[transition-state theory on r2SCAN+rVV10] methylated amorphous SiO2 (a model of SiOCH), with 2.8 Si-CH3 and 1.4 OH per nm², reaction [C4H12NSi]* + Ru(tmm)(CO)3 → [C4H12NSi]Ru(tmm)(CO)2* + CO (Ru(tmm)(CO)3 = tricarbonyl(trimethylenemethane)ruthenium) at a full inhibitor layer of bis(dimethylamino)dimethylsilane (bound by SiMe2(NMe2)2 + H* → SiC4H12N* + C2H7N; 0.7 per nm²), 1.45 nm² cell, gas at 10 Pa (remark: not checked against measurements; one patch of a glass that a learned potential made; the slab may have a lower form; with estimated vibrations): Arrhenius activation energy of desorption of the gaseous product (250 °C) = 0.15 eV, log10 of the prefactor of desorption of the gaseous product in s⁻¹ (250 °C) = 14.0, log10 of the rate constant of desorption of the gaseous product in s⁻¹ (250 °C) = 12.6